Compound; System; Method; Remark; Result
saddle point for the gas-phase HfCl4 + SiH(CH3)3 → HfHCl3 + SiCl(CH3)3 ligand-exchange reaction; reaction path with spin multiplicity 1; ωB97X-D3(BJ); -; "Si-Cl distance (forming bond) 2.38 Å; Mayer bond index for the forming Si-Cl bond 0.60"
Si; complex formed by a gold substitutional and an aluminum substitutional (AuSi–AlSi), charge +1, spin 1/2, about Cs symmetry, nucleus: Au with 3 Si at 2.42 to 2.45 Å and 1 Al at 2.56 Å, part of the defect, 2.42 Å from the atom with the most spin; DD-PBE0 on HSE06 geometries; transition-metal guests' couplings missed their lab check; "¹⁹⁷Au isotropic hyperfine coupling constant -28.2 MHz; b(¹⁹⁷Au) (A_∥ = A_iso + 2b) 14.1 MHz"
gas-phase reaction Co(tfac)3 → Co(tfac)2 + tfac; tfac: trifluoroacetylacetonato; PBE0-D3(BJ); "not checked against measurements; the functionals disagree widely"; "bond strength as the dissociation enthalpy at T = 298 K 162.1 kJ mol⁻¹; entropy of reaction at 298 K and 1 bar 260 J/(mol K)"
amorphous InGaZnO4; O atom (neighbours Zn at 1.94 Å (which has 4 O), Zn at 1.95 Å (4 O), In at 2.11 Å (5 O), Zn at 2.33 Å (5 O)), defect-free, quenched sample 1; LAK ΔSCF on r2SCAN geometries; "not checked against measurements; a learned potential made the glass"; E_B(O 1s) − ⟨E_B(O 1s, defect-free film)⟩ 0.09 eV
Hf/N-terminated HfN(100) with adsorbed CH4; -; detailed balance with unit sticking on optB88-vdW//rev-vdW-DF2; "the same calculation in rev-vdW-DF2 missed its lab check on binding energies; the program warned about an electronic state"; "base-10 logarithm of the desorption rate constant in s⁻¹ at 200 °C 11.5; base-10 logarithm of the desorption rate constant in s⁻¹ at 300 °C 11.8; base-10 logarithm of the desorption rate constant in s⁻¹ at 400 °C 11.9"
unsupported 3-cation-layer (111) slab cleaved from ferroelectric o-Hf0.5Zr0.5O2 (Pca21); polar axis: c, ordering: alternate Hf and Zr planes, cell area: 45 Å², adsorbed per face: 4 H2O/cell, positive-to-negative face transfer: 1 H⁺/cell; r2SCAN+rVV10; not checked against measurements; "d_avg(OH–cation) for 2-fold coordination at the positive polar surface 2.20 Å; average Bader charge q_B of OH bridging 2 cations on the positively polarised face -0.70 e; mean metal–H2O distance for H2O bonded to 1 metal atom at the positive polar face 2.30 Å; average Bader charge q_B of H2O attached to 1 cation on the positively polarised face -0.01 e"
formation of [TiF6]³⁻ and H2O from [TiF5(H2O)]²⁻ and F⁻ in aqueous solution; -; PBE0-D3(BJ)/SMD//B3LYP-D4 with 12 explicit outer waters; "the same calculation in ωB97M-V/SMD missed its lab check; the method's mean absolute error on like measurements is 2.2 log units"; log K for binding at 25 °C -1.2
gaseous WO(OH)2⁻; anion of: dihydroxooxotungsten; ωB97M-V//ωB97X-D3(BJ); -; ground-state multiplicity 2